{"compound": "substrate-free ZrO2 film 6 cation layers thick, cut parallel to the (001) plane of the antipolar Pbca crystal", "system": "indexed on a 10.1 × 5.3 × 5.1 Å cell, bare, doped with 1 Ge for Zr per 53 Å² cell, dopants in the second cation layer", "method": "LDA on r2SCAN+rVV10 geometries", "remark": "the same calculation in r2SCAN+rVV10 missed its lab check", "segregation energy from the film's middle (negative if favorable) [eV per Ge]": -0.446}